compound, symmetry, case, theory, ionization potential (IP) [eV]
AlInN4Sc2, "R-3m, no. 166", "(11-20) surface plane, d_slab = 4.7 Å", PBE0, 4.53